## a-SiO2 (4.1 OH/nm²), reaction O-[C6H12BO2]* + MoO2Cl2 → O-MoOCl2(O[C6H12BO2])* at a full inhibitor layer of pinacolborane (bound by HBpin + H* → BC6H12O2* + H2; 2.8 per nm²), A = 1.45 nm², P = 10 Pa
transition-state theory on optB88-vdW//r2SCAN+rVV10 results
remark: not checked against measurements; an unconfirmed saddle; one patch of a glass that a learned potential made; the reference layer relaxed to a lower form; the slab has a lower form; with estimated vibrations
Arrhenius activation energy of the surface reaction starting from the adsorbed state at 400 °C: 1.12 eV
log10 of the surface reaction rate constant relative to the adsorbed state, k in s⁻¹, T = 400 °C: 4.0
decadic logarithm of the reverse reaction rate constant, k in s⁻¹, at 400 °C: 7.1
log10 of the forward turnover frequency in s⁻¹ at 400 °C, neglecting the reverse reaction: -4.9